According to PET-OMat-S (machine-learned potential), Sr2Ca3Ni2 [C2/m] has a softest optical mode frequency at q = 0 (negative if unstable) of 67.91 1/cm.
At the HSEsol level, Pt5Zn [P4/mmm] shows a softest optical mode frequency at q = 0 (negative if unstable) of 49.97 1/cm.
At the GGA-PBEsol level, tetragonal Ti-Zn-Mg compound TiZnMg2 [P4/mmm] shows a softest optical mode frequency at q = 0 (negative if unstable) of 146.1 1/cm.
At the PET-OMAD-S (machine-learned potential) level, monoclinic Ba2Ag2TiSe4S [Cm] shows a softest optical mode frequency at q = 0 (negative if unstable) of -94.20 1/cm.
According to MACE-MPA-0 (machine-learned potential), monoclinic Mn-Pt-Ni compound Mn2Pt3Ni2 [Cm] has a softest optical mode frequency at q = 0 (negative if unstable) of 66.11 1/cm.
According to r2SCAN meta-GGA, β1-potassium hexafluorouranate(IV) (remark: doubtful) has a softest optical mode frequency at q = 0 (negative if unstable) of 75.27 1/cm.
According to MACE-MPA-0 (machine-learned potential), tetragonal Ba2AlO3Br [P4/nmm] has a softest optical mode frequency at q = 0 (negative if unstable) of 30.02 1/cm.
According to GGA-PBEsol, In4BiSe3 [I4/mmm] has a softest optical mode frequency at q = 0 (negative if unstable) of 21.35 1/cm.
At the r2SCAN+rVV10 level, trigonal FeSn2C6P6 [P-31m] shows a softest optical mode frequency at q = 0 (negative if unstable) of 27.77 1/cm.
At the HSE06 hybrid DFT level, tetragonal Pt-Ni-Cu-Ga compound PtNi2CuGa4 [P4mm] shows a softest optical mode frequency at q = 0 (negative if unstable) of 49.25 1/cm.
At the EAM (force field) level, orthorhombic Ti-Pt-Au compound TiPt3Au2 [Cmmm] shows a softest optical mode frequency at q = 0 (negative if unstable) of 60.99 1/cm.
According to PET-OMat-S (machine-learned potential), rhombohedral CGe11Si2 [R3m] has a softest optical mode frequency at q = 0 (negative if unstable) of 38.18 1/cm.
At the PBEsol+D3 level, tetragonal BaAgPS4 [I-4] (remark: doubtful: it relaxed to a cell whose proportions differ from the given one's by over 8%) shows a softest optical mode frequency at q = 0 (negative if unstable) of -47.41 1/cm.
According to MACE-MPA-0 (machine-learned potential), cubic V-Ru-Pd compound V6RuPd [Pm-3] has a softest optical mode frequency at q = 0 (negative if unstable) of 101.4 1/cm.
At the HSE06+D3(BJ) level, monoclinic C4H8N2OS [P2_1/c] shows a softest optical mode frequency at q = 0 (negative if unstable) of 32.59 1/cm.
According to r2SCAN meta-GGA, orthorhombic ordered In0.8Al0.2P0.8Sb0.2 [Imm2] has a softest optical mode frequency at q = 0 (negative if unstable) of 39.22 1/cm.
According to MACE-MPA-0 (machine-learned potential), orthorhombic Zr-Ni-Au compound Zr2NiAu [Pmc2_1] has a softest optical mode frequency at q = 0 (negative if unstable) of 65.00 1/cm.
According to DFT-LDA, cubic Np-Al compound NpAl3 [Pm-3m] (uniaxially strained by +4.5% along [110]) (remark: not the ground state) has a softest optical mode frequency at q = 0 (negative if unstable) of 166.3 1/cm.
According to vdW-DF3-opt1, La6Pt2Au [P-31m] has a softest optical mode frequency at q = 0 (negative if unstable) of 22.88 1/cm.
At the MACE-MPA-0 (machine-learned potential) level, KCuIn2Se4 [I-42m] shows a softest optical mode frequency at q = 0 (negative if unstable) of 34.55 1/cm.
According to GGA-PBEsol, orthorhombic Li2HgGeS2Se2 [Fmm2] has a softest optical mode frequency at q = 0 (negative if unstable) of 38.52 1/cm.
According to vdW-DF, CrP2 [P-6m2] has a softest optical mode frequency at q = 0 (negative if unstable) of 283.4 1/cm.
At the GGA-PBEsol level, tetragonal CaCdMo2O8 (calcium cadmium molybdenum oxide) [I-4] shows a softest optical mode frequency at q = 0 (negative if unstable) of 98.22 1/cm, a mean clamped-ion dielectric constant of 4.551, an optical absorption threshold at 10 per micron of 3.674 eV, a reflectance (589 nm) of 18.48 %, an optical constant n at 589 nm of 2.508 and an imaginary part of the refractive index at 589 nm of 0.000.
At the SevenNet-l3i5 (machine-learned potential) level, trigonal Li3ScAs2 (lithium scandium arsenide) [P-3m1] shows a softest optical mode frequency at q = 0 (negative if unstable) of 110.1 1/cm.